{"compound": "BF3 on trimethylsilylated α-cristobalite SiO2(101) (2.4 OSiMe3 and 2.4 OH per nm²)", "system": "undissociated, 0.61 molecules/nm²", "method": "RPBE-D3//r2SCAN+rVV10", "remark": "not checked against measurements; distant slab atoms move, so it may depend on the cell's size; one of several forms of this termination", "adsorption energy, negative when adsorption is favourable [eV]": -0.26}
{"compound": "amorphous InGaZnO4 (cooled at 3 K/ps)", "system": "O atom (bonded to 1 In and 2 Ga at 1.82 to 2.09 Å), defect-free, quenched sample 4", "method": "r2SCAN with semicore states", "remark": "such values missed their lab check; a learned potential made the glass", "¹⁷O quadrupolar coupling constant C_Q [MHz]": 5.76}